Computed values

## (100) Rh2Cu5 surface (C2/c), 11.4 Å film
DFT (PBEsol) results
electron work function: 4.6 eV

## HfZrNb2Si2 (I4mm), (100) surface, 3.8 Å film
r2SCAN meta-GGA results
mean nearest-neighbor separation: 2.620 Å
slab thickness between the outermost nuclei: 1.966 Å
minimum interatomic distance: 2.599 Å